First-principles data

Hf2CN(11-20) slab (R-3m, No. 166), 9.7 Å film
functional: DFT-r2SCAN
E_vac − E_F: 3.3 eV

TiSb2 (titanium diantimonide) (I4/mcm, No. 140), (101)-oriented surface, 6.5 Å film
functional: DFT-r2SCAN
E_vac − E_F: 4.5 eV